## La2O5Se2Ti2 [C2/m]
DFT-r2SCAN results
isochoric heat capacity (50 K): 47 J/(mol K)
isochoric heat capacity (100 K): 119 J/(mol K)
isochoric heat capacity (200 K): 198 J/(mol K)
isochoric heat capacity (298 K): 231 J/(mol K)
isochoric heat capacity (600 K): 262 J/(mol K)
isochoric heat capacity (1000 K): 270 J/(mol K)

## Ti3VC4 [Cmmm]
DFT-r2SCAN results
isochoric heat capacity (50 K): 5.6 J/(mol K)

## O8PtRbS2 [P-1]
DFT-r2SCAN results
isochoric heat capacity (50 K): 56 J/(mol K)
isochoric heat capacity (100 K): 101 J/(mol K)
isochoric heat capacity (200 K): 161 J/(mol K)
isochoric heat capacity (298 K): 200 J/(mol K)
isochoric heat capacity (600 K): 259 J/(mol K)
isochoric heat capacity (1000 K): 282 J/(mol K)

## CsO8PtS2 [P-1]
DFT-r2SCAN results
isochoric heat capacity (50 K): 60 J/(mol K)
isochoric heat capacity (100 K): 103 J/(mol K)
isochoric heat capacity (200 K): 161 J/(mol K)
isochoric heat capacity (298 K): 200 J/(mol K)
isochoric heat capacity (600 K): 259 J/(mol K)
isochoric heat capacity (1000 K): 283 J/(mol K)